First-principles data

At the HSE06+D3 level, GaAs shows a highest phonon at Γ with LO-TO splitting of 303 cm⁻¹ and a LO phonon at Γ of 303 cm⁻¹. Experiment gives it a zone-centre LO phonon of 8.7 THz (n-type, approximate).